Q: What does LDA give for Mg2ZnCd3Se2Te4 in C2, monoclinic (remark: doubtful: it includes the strain energy of another functional's geometry)?
A: The E_mix (ref. MgZn2SeTe2 and MgCd2SeTe2, both Imm2) is 1.348 meV per atom.